crystal & space group & method & result \\
\hline
Al$_5$CuTe$_8$ & C2 & r2SCAN and r2SCAN+rVV10 & refractive index n for polarisation along θ = 11° from z, φ = 0° from x 2.771; refractive index n for polarisation along θ = 79° from z, φ = 180° from x 2.783; refractive index for polarisation parallel to the b-axis 2.787 \\
Cd2SnSiP4 & I-4 & r2SCAN & n$_o$ 3.175; n (E ∥ c) 3.180 \\